{"formula": "Al3As2GaP2", "sg": "P3m1, No. 156", "case": "neutral vacancy on the aluminum sublattice (next to 1 As and 3 P), 32 atoms per supercell", "xc": "DSH", "remark": "doubtful", "total spin moment ms of the cell [μB]": 0.500, "max. atomic spin moment ms [μB]": 0.048}
{"formula": "Ge2SnTe4", "sg": "C2/m, No. 12", "xc": "HSE06", "density of states within about 0.2 eV of the Fermi energy [states/eV per atom]": 0.340}
{"formula": "As2HfMgPt2", "sg": "I-42d, No. 122", "xc": "HSE06", "remark": "doubtful: it includes the strain energy of another functional's geometry", "E_f [eV atom⁻¹]": -0.99}
{"formula": "Ca2MgTe3", "sg": "Immm, No. 71", "xc": "r2SCAN", "hole effective mass (harmonic mean over directions) [m_0]": 0.388, "median energy of optical transitions [eV]": 5.182}